First-principles data

## Ca1 H3 K1 in Pm-3m
HSE06+D3 results
mean atomic volume: 16.8 Å³ per atom

## Ga4 Sc1 V2 in I4/mmm
DFT-r2SCAN results
mean atomic volume: 15.3 Å³ per atom

## BaGaSi in P63/mmc
r2SCAN+rVV10 results
mean atomic volume: 26.4 Å³ per atom

## Ag1 Ge1 Sr1 in P6_3/mmc
r2SCAN+rVV10 results
mean atomic volume: 25.2 Å³ per atom

## Ca2CuBe2As3 in P3m1
r2SCAN+rVV10 results
mean atomic volume: 18.6 Å³ per atom

## Ca3 In1 in Fm-3m
DFT-r2SCAN results
mean atomic volume: 32.5 Å³ per atom

## Ba1 N2 V1 in Cmce
DFT-r2SCAN results
mean atomic volume: 16.5 Å³ per atom

## Zr3ReOs2Sn3 in P-62m
DFT-r2SCAN results
mean atomic volume: 19.1 Å³ per atom

## Li2 O6 Ti1 W1 in R3
DFT-PBEsol results
mean atomic volume: 10.0 Å³ per atom

## Tl2ThCl6 in R-3
r2SCAN+rVV10 results
mean atomic volume: 30.8 Å³ per atom

## B1 C1 Ca2 F3 in Pcca
r2SCAN+rVV10 results
mean atomic volume: 12.2 Å³ per atom

## Sc2TiAg3C2 in R-3m
DFT-r2SCAN results
mean atomic volume: 15.4 Å³ per atom

## Be1 F4 Sn1 in Pmn2_1
DFT-r2SCAN results
mean atomic volume: 14.6 Å³ per atom

## Ge3 Li2 Mg1 in I4_1/amd
DFT-r2SCAN results
mean atomic volume: 16.9 Å³ per atom

## Al1 B1 Be1 in F-43m
DFT-PBEsol results
mean atomic volume: 10.1 Å³ per atom

## Ba2 H6 Mg1 Pd1 in Fm-3m
DFT-HSE06 results
mean atomic volume: 13.4 Å³ per atom